With r²SCAN, we obtain for Sn2SiGeO8 in Pmmm, orthorhombic a mean atomic volume of 10.4 Å3/atom.
Calculations on GaAlIn6S8 in Amm2, orthorhombic with r²SCAN yield a mean atomic volume of 25.8 Å3/atom.
With MACE-MPA-0+D3(BJ) (machine-learned potential), we obtain for CaMg2PBi in P3m1 (+2.4% biaxial strain in the (11-20) plane) a mean atomic volume of 25.3 Å3/atom.
Calculations on AsGa2AlN4 in P-4m2, tetragonal with PBEsol yield a mean atomic volume of 12.1 Å3/atom.
Calculations on ReCrS6 in P4/m, tetragonal (at 20 GPa) with PBE yield a mean atomic volume of 17.1 Å3/atom.
Calculations on ZnSnCdO3 in P4mm, tetragonal with PBE+D3(BJ) yield a mean atomic volume of 14.2 Å3/atom.
With SevenNet-l3i5+D3(BJ) (machine-learned potential), we obtain for ordered MoS0.25Se1.75 in P3m1, trigonal (-0.8% biaxial strain in the (0001) plane) a mean atomic volume of 19.4 Å3/atom.
With LDA, we obtain for GeSiC2 in P3m1 a mean atomic volume of 11.0 Å3/atom.